Compound  Space group  System  Theory  Result
SrSi2-type barium disilicide  -  Cs replacing Ba (Cs_Ba), 1 in every 16 substituted  r2SCAN  unit cell dimension a 6.750 Å; ⟨d⟩ from the doped site to its 8 NNs 3.472 Å; ΔV_atom/V_atom 0.577 %
titanium disulfide (TiS₂)  -  Bi replacing Ti (Bi_Ti) in a sheet, 1 in every 12 substituted  PBEsol  unit cell dimension a 3.408 Å; vertical height h between the lowest and highest atoms 2.951 Å; ⟨d⟩ from the doped site to its 6 NNs 2.689 Å; ΔA_atom/A_atom 3.439 %
ordered Sr₀.₁₂₅Ca₀.₈₇₅  Fm-3m  Na replacing Sr (Na_Sr), 1 in every 4 substituted  r2SCAN  unit cell dimension a 11.23 Å; ⟨d⟩ from the doped site to its 12 NNs 3.918 Å; ΔV_atom/V_atom -1.316 %
CsCl-type ruthenium aluminide  -  Bi replacing Ru (Bi_Ru), 1 in every 16 substituted  r2SCAN  unit cell dimension a 3.012 Å; ⟨d⟩ from the doped site to its 8 NNs 2.814 Å; ΔV_atom/V_atom 3.009 %
GaPd₅Y  P4/mmm  -  r2SCAN  unit cell dimension a 4.077 Å; unit cell dimension c 7.094 Å
IrRh6Zn  P4/mmm  -  r2SCAN  unit cell dimension a 3.801 Å; unit cell dimension c 7.613 Å
Ir₂MgTa  P4/mmm  -  r2SCAN  unit cell dimension a 3.015 Å; unit cell dimension c 6.875 Å
Au₂BaIn  R-3m  La replacing Ba (La_Ba), 1 in every 8 substituted  r2SCAN  unit cell dimension a 4.777 Å; unit cell dimension c 16.59 Å; ⟨d⟩ from the doped site to its 14 NNs 3.581 Å; ΔV_atom/V_atom -1.901 %